First-principles data

| formula | symmetry | method | remark | lowest zone-centre optic mode frequency (negative when imaginary) [cm⁻¹] |
|---|---|---|---|---|
| Pt6Mn5Al | C2/m | DFT (PBEsol) | not the ground state | 60.70 |